Calculated properties

Q: What does r2SCAN+rVV10 give for an InAs(110)/Ta$_{3}$N$_{5}$(001) junction?
A: The interfacial work of separation is 0.829 J/m², the shortest film–substrate distance is 2.27 angstrom and the interface dipole potential step ΔV is 0.611 eV.

Q: What does r2SCAN+rVV10 give for P-6m2 MoP(10-10) on Pca21 HfO2(100) (remark: this method failed a lab check: work of separation)?
A: The interfacial work of separation is 0.797 J/m².

Task: estimate the r2SCAN+rVV10 result for a NbP(101)/AlTi$_{4}$N$_{3}$(0001) junction.
Answer: interfacial work of separation 4.66 J/m², shortest film–substrate distance 2.20 angstrom and ΔΦ (NbP relative to AlTi$_{4}$N$_{3}$) 0.587 eV

Q: What does r2SCAN+rVV10 give for a BaAl$_{2}$O$_{4}$(0001)/AlN(10-10) junction?
A: The interfacial work of separation is 2.81 J/m², the shortest film–substrate distance is 1.79 angstrom and the interface dipole potential step ΔV is -0.606 eV.